Calculated properties

1. gaseous OsO3: ωB97X-D3(BJ) dipole moment μ 0.00 D